{"formula": "Pm-3m ScAl3(100) on I4mm BaSrTi2O6(110) [perovskite (100)]", "xc": "r2SCAN+rVV10 with HSE06 band edges", "remark": "this method failed a lab check: a barrier's change between two metals on one substrate", "φBn [eV]": 0.15, "φBp [eV]": 3.15}